Simulation summary

[DFT (PBEsol)] A15 Nb₃Pb (space group No. 223): net magnetic moment = 0.0 μB/atom
[hybrid DFT (HSE06)] CeWO4Cl (space group Pc) (remark: in its own antiferromagnetic order): net magnetic moment = 0.0 μB/atom
[DFT (LDA)] MnSiO₃ (space group No. 14) (remark: in its own antiferromagnetic order): net magnetic moment = 0.0 μB/atom
[BLYP] GaMo4S8 (space group F-43m): net magnetic moment = 0.1 μB/atom